At the SCAN level, Au2BiPb2Sb [No. 115] (remark: doubtful: it includes the strain energy of another functional's geometry) shows an energy of mixing from AuPbSb and AuPbBi in the F-43m structure of -2.180 meV/atom.
According to SCAN, Au4BiPb4Sb3 [No. 215] (remark: doubtful: it includes the strain energy of another functional's geometry) has an energy of mixing from AuPbSb and AuPbBi in the F-43m structure of -1.134 meV/atom.